RbAg(SO$_{4}$)$_{2}$ (P$\bar{1}$) was studied in r2SCAN meta-GGA, where its field gradient Vzz (S) equals -4.15 ×10²¹ V/m², its field gradient's asymmetry (S) equals 0.82, its quadrupole coupling size (S) equals 6.96 MHz and its highest NQR line (S) equals 3.85 MHz.
Within r2SCAN meta-GGA, Zr2InGa2 (P4/mbm) is found to have a field gradient Vzz (Zr) of 6.36 ×10²¹ V/m², a field gradient's asymmetry (Zr) of 0.88, a quadrupole coupling size (Zr) of 27.1 MHz, a highest NQR line (Zr) of 7.30 MHz, a field gradient Vzz (In) of -3.01 ×10²¹ V/m² and a field gradient's asymmetry (In) of 0.00.
Within r2SCAN meta-GGA, Pd$_{2}$Pt$_{2}$Cu$_{5}$ (P$\bar{1}$) is found to have a field gradient Vzz (Pd) of 1.61 ×10²¹ V/m², a field gradient's asymmetry (Pd) of 0.48, a quadrupole coupling size (Pd) of 25.7 MHz and a highest NQR line (Pd) of 7.40 MHz.
HfTi3Mn4 (P4/mmm) was studied in r2SCAN meta-GGA, where its field gradient Vzz (Hf) equals -7.29 ×10²¹ V/m², its field gradient's asymmetry (Hf) equals 0.00, its quadrupole coupling size (Hf) equals 594 MHz, its highest NQR line (Hf) equals 127 MHz, its field gradient Vzz (Mn) equals -0.45 ×10²¹ V/m² and its field gradient's asymmetry (Mn) equals 0.47.
InAlP2 (I-42d) was studied in r2SCAN meta-GGA, where its field gradient Vzz (In) equals 1.77 ×10²¹ V/m², its field gradient's asymmetry (In) equals 0.00, its quadrupole coupling size (In) equals 33.0 MHz, its highest NQR line (In) equals 5.51 MHz, its field gradient Vzz (Al) equals -0.32 ×10²¹ V/m² and its field gradient's asymmetry (Al) equals 0.00.
Within r2SCAN meta-GGA, PbSb2O6-type SrSb2O6 (P-31m) is found to have a field gradient Vzz (Sr) of -3.77 ×10²¹ V/m², a field gradient's asymmetry (Sr) of 0.00, a quadrupole coupling size (Sr) of 27.8 MHz, a highest NQR line (Sr) of 4.64 MHz, a field gradient Vzz (Sb) of 4.00 ×10²¹ V/m² and a field gradient's asymmetry (Sb) of 0.00.
CaThRh4 (F-43m) was studied in r2SCAN meta-GGA, where its field gradient Vzz (Ca) equals 0.00 ×10²¹ V/m², its field gradient Vzz (Th) equals 0.00 ×10²¹ V/m², its field gradient Vzz (Rh) equals -6.87 ×10²¹ V/m² and its field gradient's asymmetry (Rh) equals 0.00.
Within r2SCAN meta-GGA, Mg$_{5}$MnRh$_{6}$ (Cmmm) is found to have a field gradient Vzz (Mn) of -0.39 ×10²¹ V/m², a field gradient's asymmetry (Mn) of 0.06, a quadrupole coupling size (Mn) of 3.08 MHz and a highest NQR line (Mn) of 0.923 MHz.
La$_{3}$Zn$_{4}$In$_{4}$ (Immm) was studied in r2SCAN meta-GGA, where its field gradient Vzz (In) equals -3.42 ×10²¹ V/m², its field gradient's asymmetry (In) equals 0.37, its quadrupole coupling size (In) equals 63.8 MHz and its highest NQR line (In) equals 10.5 MHz.
LaRu$_{2}$GeN (Cmcm) was studied in r2SCAN meta-GGA, where its field gradient Vzz (La) equals 4.16 ×10²¹ V/m², its field gradient's asymmetry (La) equals 0.38, its quadrupole coupling size (La) equals 20.7 MHz, its highest NQR line (La) equals 4.37 MHz, its field gradient Vzz (Ru) equals 5.95 ×10²¹ V/m² and its field gradient's asymmetry (Ru) equals 0.90.
HfNi11P (C2/m) was studied in r2SCAN meta-GGA, where its field gradient Vzz (Hf) equals 9.70 ×10²¹ V/m², its field gradient's asymmetry (Hf) equals 0.35, its quadrupole coupling size (Hf) equals 790 MHz, its highest NQR line (Hf) equals 167 MHz, its field gradient Vzz (P) equals -4.48 ×10²¹ V/m² and its field gradient's asymmetry (P) equals 0.42.
Zn$_{3}$Ga$_{2}$Al$_{3}$ (Immm) was studied in r2SCAN meta-GGA, where its field gradient Vzz (Ga) equals -0.64 ×10²¹ V/m², its field gradient's asymmetry (Ga) equals 0.78, its quadrupole coupling size (Ga) equals 2.64 MHz and its highest NQR line (Ga) equals 1.45 MHz.
Within r2SCAN meta-GGA, Mg3ZnSn3 (Cmmm) is found to have a field gradient Vzz (Zn) of 0.99 ×10²¹ V/m², a field gradient's asymmetry (Zn) of 0.55, a quadrupole coupling size (Zn) of 2.91 MHz and a highest NQR line (Zn) of 0.828 MHz.
Mg14NiCoO16 (Pmmm) was studied in r2SCAN+U, where its field gradient Vzz (Ni) equals -0.84 ×10²¹ V/m², its field gradient's asymmetry (Ni) equals 0.28, its quadrupole coupling size (Ni) equals 3.31 MHz, its highest NQR line (Ni) equals 1.68 MHz, its field gradient Vzz (Co) equals 10.8 ×10²¹ V/m² and its field gradient's asymmetry (Co) equals 0.12.
Zr$_{3}$Si (P4$_{2}$/n) was studied in r2SCAN meta-GGA, where its field gradient Vzz (Si) equals 0.80 ×10²¹ V/m² and its field gradient's asymmetry (Si) equals 0.74.
ScZr$_{2}$InN (P4/mmm) was studied in r2SCAN meta-GGA, where its field gradient Vzz (Sc) equals -6.34 ×10²¹ V/m², its field gradient's asymmetry (Sc) equals 0.00, its quadrupole coupling size (Sc) equals 33.7 MHz, its highest NQR line (Sc) equals 7.23 MHz, its field gradient Vzz (Zr) equals -16.4 ×10²¹ V/m² and its field gradient's asymmetry (Zr) equals 0.40.
Within r2SCAN meta-GGA, LaMgPd2 (Pmmn) is found to have a field gradient Vzz (La) of -6.99 ×10²¹ V/m², a field gradient's asymmetry (La) of 0.37, a quadrupole coupling size (La) of 34.8 MHz, a highest NQR line (La) of 7.35 MHz, a field gradient Vzz (Mg) of 1.78 ×10²¹ V/m² and a field gradient's asymmetry (Mg) of 0.43.
V$_{2}$H (divanadium hydride) (I4$_{1}$/amd) was studied in r2SCAN meta-GGA, where its field gradient Vzz (V) equals -0.62 ×10²¹ V/m², its field gradient's asymmetry (V) equals 0.62, its quadrupole coupling size (V) equals 0.784 MHz, its highest NQR line (V) equals 0.161 MHz, its field gradient Vzz (H) equals 1.21 ×10²¹ V/m² and its field gradient's asymmetry (H) equals 0.02.
Within r2SCAN+rVV10, monoclinic TlSrCuCl4 (P21/m) is found to have a field gradient Vzz (Tl) of -6.76 ×10²¹ V/m², a field gradient's asymmetry (Tl) of 0.36, a field gradient Vzz (Sr) of 4.57 ×10²¹ V/m², a field gradient's asymmetry (Sr) of 0.67, a quadrupole coupling size (Sr) of 33.7 MHz and a highest NQR line (Sr) of 5.41 MHz.
Within r2SCAN meta-GGA, La$_{2}$CrC$_{2}$ (C2/m) is found to have a field gradient Vzz (Cr) of 11.6 ×10²¹ V/m², a field gradient's asymmetry (Cr) of 0.95, a quadrupole coupling size (Cr) of 42.2 MHz and a highest NQR line (Cr) of 24.1 MHz.
BiAlSbO$_{6}$ (P$\bar{3}$1c) was studied in r2SCAN meta-GGA, where its field gradient Vzz (O) equals -10.2 ×10²¹ V/m², its field gradient's asymmetry (O) equals 0.83, its quadrupole coupling size (O) equals 6.32 MHz and its highest NQR line (O) equals 1.72 MHz.
Within r2SCAN meta-GGA, RhAgZn$_{6}$ (Pmm2) is found to have a field gradient Vzz (Rh) of 2.70 ×10²¹ V/m², a field gradient's asymmetry (Rh) of 0.72, a field gradient Vzz (Ag) of -2.79 ×10²¹ V/m² and a field gradient's asymmetry (Ag) of 0.33.
Within r2SCAN meta-GGA, ScAuIn$_{2}$ (I4/mmm) is found to have a field gradient Vzz (Sc) of 0.23 ×10²¹ V/m², a field gradient's asymmetry (Sc) of 0.00, a quadrupole coupling size (Sc) of 1.24 MHz and a highest NQR line (Sc) of 0.265 MHz.
Ca$_{5}$ZnGa$_{4}$ (P4/mmm) was studied in r2SCAN meta-GGA, where its field gradient Vzz (Zn) equals 1.09 ×10²¹ V/m², its field gradient's asymmetry (Zn) equals 0.00, its quadrupole coupling size (Zn) equals 3.21 MHz and its highest NQR line (Zn) equals 0.962 MHz.